Mn6CoOs (Cmmm, no. 65) | r2SCAN+DMFT at 600 K with a fixed double counting | change in resistivity ρ on lowering the assumed scattering rate from Γ to Γ/10 5 % | paramagnetic-state power factor at 600 K from dynamical mean-field theory 0.0 μW/(cm K²) | electronic contribution to the thermal conductivity of the paramagnetic phase at 600 K (DMFT) 14.3 W/(m K)
Cd3ZnS4 (P-43m) | r2SCAN+rVV10 | D_calc 4.69 g cm⁻³ | formation energy with respect to competing phases 12 meV/atom | crystal binding energy relative to isolated atoms 3.07 eV atom⁻¹
LiCd2InS4 (Cm) | a thermal average over PBEsol's bands (fitted to HSE06's) | n-type conductivity effective mass from HSE06 bands 0.249 m₀
lithium metatitanate (Li2TiO3) (C2/m, no. 12) | HSE06 | calculated minimum direct energy gap 4.78 eV
TaVC (P2/m, no. 10) | r2SCAN+rVV10, for the best-conducting or the mean polarisation (remark: above a zero of ε1 at 0.56 eV that is too damped to count) | energy of the lowest-lying plasmon mode for the most conducting or the mean polarization 22.80 eV
Zr3Ru (P4/mmm, no. 123) | r2SCAN | E_f -0.32 eV atom⁻¹
cesium silver antimony bromide double perovskite | G₀W₀@r2SCAN | G₀W₀ onset energy for fast impact ionization by hot electrons 7.05 eV | calculated G0W0 band gap used for the impact ionization rates 1.85 eV | fast impact ionisation onset E_onset for holes (G₀W₀) 4.7 eV | G_0W_0 lifetime τe at E − E_CBM = 15 eV 1.19 fs [lab value: band gap = 1.64 eV (double perovskite, indirect)]
BaSn2S5 (Pccn, no. 56) | r2SCAN | E_f -1.02 eV atom⁻¹